DFT results

formula & space group & system & method & remark & result \\
\hline
Mn (manganese) & R-3m, rhombohedral & (10-11) face, 10.6 Å thick layer & DFT-PBEsol & doubtful & surface energy per unit area 3.2 J m-2 \\
CaMnAsH & P4/nmm, tetragonal & (100) face, 5.7 Å thick layer & DFT-PBEsol & - & net magnetization 0.6 μ_B/atom \\
Sn3Se3S & - & neutral Sn vacancy (next to 1 S and 3 Se) in a sheet, 28-atom cell & DFT-PBEsol & doubtful & electron affinity 4.7 eV \\
ZrIrPtZn & I-4m2, tetragonal & (100) face, 4.1 Å thick layer & DFT (r2SCAN) & - & nearest-neighbor distance averaged over all atoms 2.598 angstrom; film thickness t from the outermost nuclear positions 2.496 angstrom; shortest interatomic distance d$_{min}$ 2.552 angstrom \\
Cd3S2Te & C2/c & - & DFT (r2SCAN) & - & formation energy -0.6 eV atom⁻¹ \\
WNi14Ga & P4/mmm & - & PBEsol+DMFT & - & long-time d-shell moment in the paramagnet (maximum over sites) 0.412 μ_B; largest instantaneous d-electron local moment 1.049 μ_B \\
Mg$_{2}$NiCoSb$_{2}$ & Ibam, orthorhombic & - & hybrid DFT (HSE06) & - & density of electronic states g(E) within roughly 0.4 eV on either side of the Fermi level 0.231 states/eV per atom; spin polarization near the Fermi level -6.85 %; highest spin moment of any atom 1.741 μ_B \\
Ni$_{3}$GeTe$_{2}$ & P6$_{3}$/mmc, hexagonal & free-standing 2D crystal, thickness of 2 layers & DFT (LDA) & - & energy of cleavage 0.4 J m-2 \\
FrCuO$_{2}$ & Cmcm, orthorhombic & - & DFT-PBEsol & - & calculated band-gap energy 0.9 eV \\
NbW$_{2}$S$_{3}$Te$_{3}$ & Cm, monoclinic & - & optB86b-vdW & doubtful: it includes the strain energy of another functional's geometry & formation energy -0.6 eV atom⁻¹ \\
CrIr$_{7}$ & Fm-3m, cubic & - & DFT (r2SCAN) & - & density of electronic states g(E) within roughly 0.4 eV on either side of the Fermi level 0.797 states/eV per atom; spin polarization near the Fermi level 16.31 %; highest spin moment of any atom 2.744 μ_B \\
Pt$_{2}$Te & P6$_{3}$/mmc, hexagonal & (0001) face, 8.7 Å thick layer & DFT (r2SCAN) & - & electron work function 5.1 eV \\
Hf$_{3}$BSe$_{3}$ & P2$_{1}$/m, monoclinic & point defect $\mathrm{V_{Se}}^{0}$ (5-fold site), relative to the pure elements, supercell of 28 atoms & DFT (r2SCAN) & - & defect formation enthalpy ΔH$_{f}$ 4.0 eV \\
CaScAu$_{4}$ & P4/mmm, tetragonal & - & hybrid DFT (HSE06) & - & density of electronic states g(E) within roughly 0.4 eV on either side of the Fermi level 0.388 states/eV per atom \\
Li$_{4}$Fe$_{3}$CoO$_{8}$ & C2/m, monoclinic & - & TM & - & density of electronic states g(E) within roughly 0.4 eV on either side of the Fermi level 0.124 states/eV per atom; spin polarization near the Fermi level -90.87 %; highest spin moment of any atom 1.005 μ_B \\
In8MgSe7 & Cm & middle pair & hybrid DFT (HSE06) & - & calculated HOMO-LUMO gap 0.000 eV \\